{"compound": "Pa2Pd3Ge4", "space_group": "P-1", "method": "DFT (r2SCAN)", "density [g/cm³]": 10.44, "energy above competing phases [meV/atom]": 46, "cohesive energy [eV/atom]": 5.07, "states at Fermi level [per eV per atom]": 0.57}
{"compound": "Y3Sb5O12", "space_group": "I-43m, #217", "method": "DFT (r2SCAN)", "density [g/cm³]": 5.65, "energy above competing phases [meV/atom]": -42, "cohesive energy [eV/atom]": 5.37}